First-principles data

DFT-r2SCAN run on TbOs2P (space group P21/c), (011) surface finished: work function = 2.8 eV
DFT-r2SCAN run on (211)-oriented intermetallic Mo3Ru surface (space group #223) finished: work function = 4.4 eV
DFT-r2SCAN run on (10-10)-oriented intermetallic RhGaAl2 surface (space group #194) finished: work function = 4.3 eV
DFT-r2SCAN run on (100)-oriented intermetallic YScCu4 surface (space group #216) finished: work function = 3.5 eV
DFT-r2SCAN run on titanium tantalum nitride (TiTa4N5) (space group #166), (01-12)-oriented surface finished: work function = 3.9 eV
DFT-r2SCAN run on manganese aluminum oxide (Mn2AlO6) (space group #60), (130)-oriented surface finished: work function = 6.8 eV
DFT-r2SCAN run on (0001)-oriented Ca2Mg12Mn4Pd8Rh9 surface (space group #164) finished: work function = 2.4 eV
DFT-r2SCAN run on titanium molybdenum gold nitride (Ti2Mo2Au6N3) (space group #166), (0001)-oriented surface finished: work function = 5.1 eV
DFT-r2SCAN run on tantalum nitride (Ta2N3) (space group #63), (001)-oriented surface finished: work function = 3.7 eV
DFT-r2SCAN run on (11-3)-oriented intermetallic Fe2Pd7 surface (space group #12) finished: work function = 4.9 eV
DFT-r2SCAN run on (20-21)-oriented intermetallic KPt5 surface (space group #191) finished: work function = 4.3 eV
DFT-r2SCAN run on (01-15)-oriented intermetallic Ca3Ir2 surface (space group #148) finished: work function = 2.7 eV
DFT-r2SCAN run on barium iridium arsenide (BaIrAs2) (space group #12), (001)-oriented surface finished: work function = 3.3 eV
DFT-r2SCAN run on (010)-oriented intermetallic Sc3Ni surface (space group #62), no spin finished: work function = 3.1 eV
r2SCAN+rVV10 run on (001)-oriented AsInTe3 surface (space group #11) finished: work function = 5.3 eV
DFT-r2SCAN run on (12-32)-oriented intermetallic Ta2MnAl3 surface (space group #166) finished: work function = 4.2 eV
DFT-r2SCAN run on Ba2Ca2Cu3O8 (space group I4/mmm), (001) surface finished: work function = 3.0 eV
r2SCAN+rVV10 run on titanium sulfide (Ti15S28) (space group #2), (001)-oriented surface finished: work function = 5.2 eV
DFT-r2SCAN run on (111)-oriented intermetallic NiCuBe2 surface (space group #225), no spin finished: work function = 4.5 eV
DFT-r2SCAN run on zirconium copper silicide (ZrCuSi) (space group #62), (013)-oriented surface finished: work function = 4.0 eV
DFT-PBEsol run on MnB (space group Cmcm), (111) surface finished: work function = 5.1 eV
DFT-r2SCAN run on Cu6Al19Se32 (space group P-42m), (001) surface finished: work function = 5.1 eV
DFT-r2SCAN run on scandium titanium nitride (Sc2TiN3) (space group #129), (111)-oriented surface finished: work function = 2.5 eV
DFT-r2SCAN run on tantalum carbide (Ta2C) (space group #166), (10-14)-oriented surface finished: work function = 4.4 eV
DFT-r2SCAN run on (001)-oriented intermetallic Fe3Ga2 surface (space group #123) finished: work function = 4.5 eV
DFT-r2SCAN run on iron silicide (Fe5Si3) (space group #193), (11-22)-oriented surface finished: work function = 4.6 eV
DFT-r2SCAN run on (30-31)-oriented intermetallic BaPt5 surface (space group #191) finished: work function = 4.2 eV
DFT-r2SCAN run on Sc2CuAl3 (space group R-3m), (20-25) surface finished: work function = 3.7 eV
DFT-r2SCAN run on vanadium sulfide (V5S8) (space group #194), (10-12)-oriented surface finished: work function = 5.2 eV
DFT-r2SCAN run on MgRuAl2 (space group Fm-3m), (311) surface finished: work function = 3.9 eV
DFT-r2SCAN run on hafnium tungsten selenide (Hf9W4Se) (space group #194), (21-30)-oriented surface finished: work function = 3.4 eV
DFT-r2SCAN run on MgHf4MoN6 (space group C2/m), (10-1) surface finished: work function = 2.2 eV